{"compound": "hexagonal Sr5Al5Sn", "space_group": "P-6m2", "system": "Pb on the Al site (3-fold site), 1 out of 20", "method": "r2SCAN+SOC", "DOS near EF (about ±0.4 eV) [states/eV per atom]": 0.322}
{"compound": "orthorhombic HHgOF", "space_group": "P212121", "system": "N on the O site, 1 out of 8", "method": "r2SCAN+D3(BJ)", "substitution energy [eV]": 3.69}
{"compound": "rhombohedral Bi3Se4", "space_group": "R-3m", "method": "r2SCAN+D3(BJ)", "DOS near EF (about ±0.4 eV) [states/eV per atom]": 0.355}
{"compound": "monoclinic HfSeTe", "space_group": "C2/m", "system": "neutral interstitial H atom, pure-element reservoirs, 36-atom supercell", "method": "SCAN+rVV10", "remark": "doubtful: it includes the strain energy of another functional's geometry", "formation energy [eV]": 0.95}
{"compound": "LaGa6", "space_group": "P4/nbm", "system": "(101) surface, 4.7 Å film", "method": "DFT (PBEsol)", "work function φ [eV]": 3.47}
{"compound": "orthorhombic Sr2Zn4Ga3Ge", "space_group": "C222", "system": "neutral Ga-on-Zn antisite (site 1 of 3), pure-element reservoirs, 30-atom supercell", "method": "DFT (PBEsol)", "formation energy [eV]": -0.35}
{"compound": "rhombohedral WTi2Si2C5", "space_group": "R3m", "system": "N on the C site (site 5 of 5), 5% N doping", "method": "vdW-DF-cx", "remark": "doubtful: a reported test of magnetic order or of stability may not show what is said of it", "DOS near EF (about ±0.4 eV) [states/eV per atom]": 0.210}
{"compound": "YTaGe", "space_group": "I4/mmm", "system": "neutral Ta vacancy, 30-atom cell", "method": "DFT (PBEsol)", "DOS near EF (about ±0.4 eV) [states/eV per atom]": 0.888}
{"compound": "rhombohedral PdSnSe2", "space_group": "R-3m", "method": "r2SCAN+SOC", "volume per atom [Å^3/atom]": 21.4}
{"compound": "CdZn4SeS3Te", "space_group": "C2", "method": "SevenNet-l3i5 (machine-learned potential)", "frequency of the highest optical mode at Γ in the computed cell [1/cm]": 284.6, "excess enthalpy over a mechanical mixture of Imm2 CdZn4Se4Te and Imm2 CdZn4S4Te [meV atom⁻¹]": 5.208}
{"compound": "rhombohedral AgCrTe2", "space_group": "R-3m", "system": "(10-10) facet, 4.5 Å thick film", "method": "DFT (PBEsol)", "total magnetic moment per atom [Bohr magnetons per atom]": 0.77}
{"compound": "tetragonal YRu2Ga2C", "space_group": "P4/mmm", "system": "neutral Y-on-Ru antisite, 24-atom supercell", "method": "v2-sregTM", "DOS near EF (about ±0.4 eV) [states/eV per atom]": 0.470}
{"compound": "rhombohedral Al4C3", "system": "Re on the Al site (4-fold site), 1 out of 28", "method": "DFT-LDA", "remark": "doubtful: it includes the strain energy of another functional's geometry", "substitution energy [eV]": 3.95}
{"compound": "tetragonal YCo4Sn6", "space_group": "I-42m", "system": "(001) facet, 4.6 Å thick film", "method": "HSE06 hybrid DFT", "remark": "doubtful: it includes the strain energy of another functional's geometry", "γ_surf [J m⁻²]": 1.30}
{"compound": "Zr3Fe2Au", "system": "(101) film, about 9 Å thick (on the ordered crystal's own axes), with Co for the outermost Fe", "method": "HSE06 hybrid DFT", "DOS near EF (about ±0.2 eV) [states/eV per atom]": 0.540, "spin polarization around the Fermi energy [%]": 9.76, "largest local spin magnetic moment μ_spin [μ_B]": 2.522}
{"compound": "Ta5Mo4Pt", "space_group": "P4/mmm", "system": "(110) surface, 6.8 Å film", "method": "DFT (PBEsol)", "computed bandgap [eV]": 0.00}